Si₂H₆ adsorbed on Mo(110)-(2×1)-O with 0.5 ML O in threefold hollows, molecular adsorption, coverage 0.89 nm⁻² | r²SCAN+rVV10 (remark: partly dissociated, with a bond stretched by over 18%) | shortest interfacial Si-Mo bond, adsorbate Si to substrate Mo: 2.56 Å | shortest interfacial H-Mo bond, adsorbate H to substrate Mo: 1.87 Å | largest change in d(Si–Si) from the free to the adsorbed molecule: 0.486 Å | maximum adsorption-induced Si–H bond length change: 0.240 Å